formula  space group  theory  remark  result
B20 PtAl  -  optPBE-vdW  -  density of states within about 0.2 eV of the Fermi energy 0.229 states/eV per atom
Pd5GeSi4  P4/mmm  r2SCAN+rVV10+SOC  doubtful  density of states within about 0.2 eV of the Fermi energy 0.331 states/eV per atom
BaCa4Mg  P4/mmm  HSE06  doubtful: it relaxed to a cell whose proportions differ from the given one's by over 8%  density of states within about 0.2 eV of the Fermi energy 0.796 states/eV per atom
Au2Ga  P6_3/mmc  HSE06  -  density of states within about 0.2 eV of the Fermi energy 0.284 states/eV per atom; C11 83.24 GPa; C12 95.36 GPa; C13 98.79 GPa; C33 184.8 GPa; C44 63.95 GPa